Ag$_{2}$Cu$_{3}$IrNi in Cm, monoclinic; PBEsol; calculated band-gap energy 0.0 eV